Calculated properties

We ran DFT (r2SCAN) on Fe2Rh3Pt2Ni (Pmm2) and found that its total magnetic moment per atom is 1.25 μB/atom.

We ran BEEF-vdW on SiSn (I-4) (biaxially strained by +1.6% in the (001) plane, cell otherwise fixed) and found that its computed band gap is 0.19 eV.

We ran DFT (PBEsol) on BaNbB4 (P6/mmm) (in the CaNbB4 lattice) and found that its C33 is 570.6 GPa, its C44 is 215.9 GPa, its polycrystalline Poisson's ratio ν (Hill average) is 0.208, its polycrystalline longitudinal elastic wave velocity vl is 8.573 km s⁻¹, its shear sound speed (polycrystalline) is 5.208 km s⁻¹ and its Debye temperature ΘD from the average sound velocity is 788.2 K.

We ran PET-OMat-S (machine-learned potential) on IrNi3Au6Al2 (P3m1) and found that its lowest zone-center optical phonon frequency (negative if imaginary) is 30.57 cm^-1.

When Hg2SiTe4 (I-42m) is calculated with DFT (r2SCAN), the Hill shear modulus is 12.80 GPa, the isotropic Young's modulus in the Voigt–Reuss–Hill (VRH) scheme is 32.93 GPa, the C11 is 40.05 GPa, the C12 is 13.84 GPa and the C13 is 22.38 GPa.

When GaBPAs (Pmm2) is calculated with DFT (PBEsol), the E_form is -0.09 eV atom⁻¹.

When Nb4Al2BC (P312) is calculated with DFT (PBEsol), the density of states N(E) averaged over approximately EF ± 0.4 eV is 0.352 states/eV per atom.

We ran PET-OMat-S (machine-learned potential) on Ti2Nb3Cu5 (P4/mmm) and found that its B0 is 137 GPa.

We ran RPA@r²SCAN on MgGe2 (I4/mmm) (remark: doubtful: it includes the strain energy of another functional's geometry) and found that its E_form is 0.17 eV atom⁻¹.

When BaCa3Zn2N2As2 (Pm) is calculated with TASK, the directionally averaged hole effective mass (harmonic mean) is 0.310 mₑ.

When C10H8Br2F2N2Pd (P-1) is calculated with r²SCAN+rVV10, the electron effective mass m* is 2.30 mₑ.

We ran DFT (LDA) on GaAlAs2 (P3m1) and found that its computed band gap is 0.74 eV.

We ran hybrid DFT (HSE06) on CaNi2Ga (P6_3/mmc) and found that its E_form is -0.38 eV atom⁻¹.

When Mg4Ta2Pd3Pt3 (P4/mmm) is calculated with vdW-DF-C09, the volume per atom is 15.6 Å³/atom.

When Co2AgPd (P21/m) is calculated with EV93, the density of states N(E) averaged over approximately EF ± 0.2 eV is 0.784 states/eV per atom, the near-EF spin polarization is -64.27 % and the largest single-site spin moment (m_max) is 1.853 μ_B.

We ran SevenNet-0 (machine-learned potential) on Nb2Co8NiTi (P3m1) and found that its lowest zone-center optical phonon frequency (negative if imaginary) is 49.36 cm^-1.

When Sr2AuP (R3m) (in the Ba2AuP lattice) is calculated with DFT (PBEsol), the electron effective mass m* is 0.43 mₑ.

When Ti3Ga (I4/mmm) is calculated with DFT (r2SCAN), the density of states N(E) averaged over approximately EF ± 0.2 eV is 0.845 states/eV per atom and the Fermi velocity averaged over the Fermi surface is 2.736 10⁵ m/s.

We ran PET-OMat-S (machine-learned potential) on Mg3Cu3Bi4 (P-43m) and found that its E_form is 0.17 eV atom⁻¹.

When C20H14N2 (P-1) (under 1 GPa) is calculated with vdW-DF2, the electron effective mass m* is 3.07 mₑ.

When C23H25NO4 (P-1) (at 1 GPa) is calculated with HSE06+D3, the maximum first-shell bond length around nitrogen is 1.026 Å and the volumetric strain is -7.031 %.

We ran PET-OMat-S (machine-learned potential) on WMo2Co2 (I4mm) and found that its volume per atom is 13.8 Å³/atom.

When LiPd2Zn (Fm-3m) is calculated with DFT (LDA), the density of states N(E) averaged over approximately EF ± 0.2 eV is 0.166 states/eV per atom and the Fermi velocity averaged over the Fermi surface is 10.67 10⁵ m/s.

We ran MACE-MPA-0 (machine-learned potential) on Pb4SnS3Se2 (I4/mmm) (+3.6% biaxial strain in the (110) plane) and found that its energy difference ΔE with respect to the unstrained lattice is 21.60 meV/atom and its half-trace of the in-plane stress tensor (compression negative) is 2.875 GPa.